Task: estimate the r2SCAN+SOC result for Pb substituting for Al (14-fold site) in PtNi2Al3 [P4/mmm] (1 in 12) (remark: doubtful).
Answer: energy of substitution 3.00 eV